Calculated properties

An In atom (with a share of the trapped electrons; neighbours O at 2.12, 2.20, 2.26, 2.28 and 2.32 Å; nearest metal Ga at 2.93 Å; 3.22 Å from the defect) at interstitial H (charge -1; as a hydroxyl; nearest metals Zn at 2.3 Å, In at 2.5 Å, In at 2.8 Å, Zn at 2.8 Å and Ga at 3.1 Å) in amorphous In-Ga-Zn oxide (In:Ga:Zn = 1:1:2) was studied in r²SCAN ΔSCF (remark: not checked against measurements; a learned potential made the glass; it may ionize in a larger cell; metals trap two of the electrons, and in HSE06 such forms are almost never as stable as charge +1; includes a lasting rearrangement of the glass; without the cell's charged background, about 0.2 eV higher per unit of positive charge), where its E_B(In 3d) − ⟨E_B(In 3d, defect-free film)⟩ equals -0.74 eV.